Simulation summary

Formula & System & Method & Remark & Result \\
\hline
W on Ga's site with added H near the interface of amorphous SiO2 on β-Ga2O3(-201) & 2.6 Å into the β-Ga2O3 from interface 1 & r²SCAN & one site in one model; not checked against measurements & (+4/+3) charge-state transition level above the valence-band edge of β-Ga₂O₃ 0.71 eV; (+3/+2) charge-state transition level above the valence-band edge of β-Ga₂O₃ 1.94 eV \\
an O vacancy near the interface of amorphous Al2O3 on β-Ga2O3(-201) & 5.0 Å into the amorphous Al2O3 from interface 1, at a site bonded to 3 Al & HSE06 & one site in one model; one charge is only metastable; a lower structure may be missing; this method missed its lab check & (+2/+1) charge-state transition level above the valence-band edge of β-Ga₂O₃ 4.99 eV; transition level below conduction band of β-Ga2O3 (+2/+1) -0.80 eV; ε(+2/+1) − E_VBM, a-Al₂O₃ 4.31 eV; trap depth below the conduction band of amorphous Al₂O₃, +2/+1 transition 1.12 eV; (+2/0) charge-state transition level above the valence-band edge of β-Ga₂O₃ 4.53 eV; transition level below conduction band of β-Ga2O3 (+2/0) -0.34 eV \\